With r²SCAN+U+rVV10, we obtain for a copper(II) metasilicate(100) slab [P2/m] an ionization energy of 6.8 eV.
Calculations on NaSiTe2 [P-1] with r²SCAN+rVV10 yield a shear modulus G of 12 GPa and a Young's modulus of 29 GPa.
Calculations on KScPt3 [P4mm] with r²SCAN+rVV10 yield a mean atomic volume of 25 Å³ per atom.
Calculations on cesium palladium telluride (CsPd₂Te₃) [R3̄m] with r²SCAN+rVV10 yield a net magnetic moment μ of 0.0 Bohr magnetons per atom.
With r²SCAN+rVV10, we obtain for Si₁₈S₃₅ [P1] a K0 of 31 GPa.
Calculations on Li₇Ba₆Cu₃MgGe₄Si₂S₂₄ [P2] with r2SCAN meta-GGA yield a shear modulus G of 22 GPa and a Young's modulus of 56 GPa.
With r2SCAN meta-GGA, we obtain for Pa₄N₆Te [I4/mmm] a crystallographic density Dx of 10.49 g cm⁻³ and a crystal binding energy relative to isolated atoms of 7.05 eV per atom.
With HSE06 hybrid DFT, we obtain for aluminium orthovanadate [I4̄3d] a calculated direct gap Eg^dir of 5.27 eV.
With r2SCAN meta-GGA, we obtain for scandium carbodiimide [Pm] a crystallographic density Dx of 2.09 g cm⁻³, an E_compound − E_competing phases of 136 meV per atom and a crystal binding energy relative to isolated atoms of 6.15 eV per atom.
With r2SCAN meta-GGA, we obtain for potassium sodium indium sulfide (KNaIn₂S₄) [R3̄m] an E_compound − E_competing phases of 18 meV per atom.
Calculations on Li₂SiTeS₂ [Cmc2₁] with HSE06+D3 yield a mean atomic volume of 21 Å³ per atom.
Calculations on digallium trisulfide [P3̄m1] with HSE06 hybrid DFT yield a calculated E_gap of 2.6 eV. As measured, Ga2S3 (Cc) has a band gap of 2.8 eV.
Calculations on La₃BiO₂S₄ [P2₁/m] (temperature: 300, carriers: electrons, doping: 19) with r2SCAN meta-GGA yield an n-type power factor anisotropy at room temperature (AMSET, best-axis peak over worst-axis value at the same doping) of 1000, a maximum n-type thermoelectric figure of merit at room temperature for an assumed κL of 0.31, a deformation potential Ξ of the conduction band of 1.3 eV and an ε_inf specified in the AMSET settings of 6.1.
Calculations on the (100) surface of Hg2InGa2AlS8 [P-4] with HSE06, as a correction to r²SCAN+rVV10 yield a HSE06 ionisation potential (IP) for the lowest-energy facet of 7.51 eV and an electron affinity (EA) from the HSE06 hybrid functional of 4.79 eV.
Calculations on Mg7MoSn8Sb16 [P-4] with r²SCAN+rVV10 yield a mean atomic volume of 34 Å³ per atom.
With r2SCAN meta-GGA, we obtain for a C11b moly disilicide(110) slab a specific surface energy of 2.3 J/m^2.
With vdW-DF-cx, we obtain for Mg3HfTi2N6 [C2/m] a crystallographic density Dx of 5.82 g cm⁻³ and an E_compound − E_competing phases of 19 meV per atom.
With G₀W₀@r²SCAN (with r²SCAN's spin-orbit coupling added), we obtain for CdSeS [Pca2₁] a calculated Eg^dir (G0W0+SOC) of 2.16 eV and a calculated Eg,dir − Eg (G0W0+SOC) of 0.17 eV.
With r2SCAN meta-GGA, we obtain for lanthanum selenide (La₇Se₁₀) [P1̄] a shear modulus G of 19 GPa and a Young's modulus of 50 GPa.
With r2SCAN meta-GGA, we obtain for a neutral nitrogen-site vacancy (v_{N}) in titanium vanadium rhenium nitride (TiVRe₁₀N₆) [R3m] (N-rich regime) a formation enthalpy of 0.4 eV.
Calculations on Li2Mg3Ge2Se8 [P-4] with r2SCAN meta-GGA yield a crystallographic density Dx of 3.81 g cm⁻³, an E_compound − E_competing phases of 31 meV per atom and a crystal binding energy relative to isolated atoms of 3.41 eV per atom.
Calculations on a Mg₂ZnSeS₂(010) slab [Cmc2₁] with r2SCAN meta-GGA yield a specific surface energy of 0.5 J/m^2.
With r2SCAN meta-GGA, we obtain for lanthanum scandium titanium germanide (La₂ScTiGe₂) [Immm] an enthalpy of formation of -0.8 eV per atom.
With r2SCAN meta-GGA, we obtain for a Ca₂Zr₄C₃O₃(001) slab [P2₁/m] (slab: large) a r²SCAN adsorption energy of H of -0.29 eV.
With r²SCAN+rVV10, we obtain for Si₂O₃Cl₂ [I2₁3] an enthalpy of formation of -2.5 eV per atom.
With r²SCAN+rVV10, we obtain for tantalum oxide tribromide [C2/m] an enthalpy of formation of -1.6 eV per atom.
With r2SCAN meta-GGA, we obtain for calcium magnesium oxide (CaMg₇O₈) [Fm3̄m] a mean atomic volume of 10 Å³ per atom.
With r2SCAN meta-GGA, we obtain for calcium scandium oxide (CaSc₄O₆) [Cmcm] a crystallographic density Dx of 4.11 g cm⁻³, an E_compound − E_competing phases of 50 meV per atom, a crystal binding energy relative to isolated atoms of 6.67 eV per atom and a D(EF) of 0.32 per eV per atom.
Calculations on scandium tantalum nitride (Sc₇Ta₂N₁₁) [P4/mmm] with r²SCAN+rVV10 yield a K0 of 227 GPa.
With DFT (PBEsol), we obtain for LuCuSeS [P3m1] an enthalpy of formation of -1.3 eV per atom.
Calculations on a Zr₃P₂S₂(201) slab [Cmmm] with r2SCAN meta-GGA yield an adsorption energy of the undissociated NH₃ molecule with the r²SCAN meta-GGA of -1.05 eV.
Calculations on K₂MoTeF₁₂ [P1] with r²SCAN+rVV10 yield a net magnetic moment μ of 0.0 Bohr magnetons per atom.